First-principles data

formula & case & functional & remark & result \\
\hline
melt-quenched amorphous InGaZnO4 (quench rate 270 K/ps) & O atom (bonded to 2 Ga and 1 Zn; 2.99 Å from the defect) at an O vacancy holding one H (charge -1; as H on metal; the missing O was bonded to 1 In and 3 Zn; nearest metals In at 1.6 Å, In at 1.8 Å, Zn at 2.0 Å, Zn at 3.6 Å and In at 3.9 Å) & LAK on r2SCAN geometries & such values missed their lab check; a learned potential made the glass; metals trap two of the electrons, and in HSE06 such forms are almost never as stable as charge +1; includes a lasting rearrangement of the glass & quadrupole coupling C_Q of ¹⁷O -2.94 MHz \\
a-In-Ga-O (cation ratio In:Ga = 1:1) & O atom (bonded to 1 In and 2 Ga; 3.44 Å from the defect) at interstitial H (charge -1; as a hydroxyl; nearest metals Ga at 2.5 Å, In at 2.7 Å, Ga at 2.8 Å, In at 3.1 Å and Ga at 3.3 Å) & r2SCAN meta-GGA & such values missed their lab check; a learned potential made the glass; it may ionize in a larger cell; metals trap two of the electrons, and in HSE06 such forms are almost never as stable as charge +1; includes a lasting rearrangement of the glass & quadrupole coupling C_Q of ¹⁷O 4.89 MHz; field-gradient asymmetry η 0.38 \\